- Ga2PbTe (I-42d): r2SCAN+rVV10 magnetic moment 0.00 Bohr magnetons per atom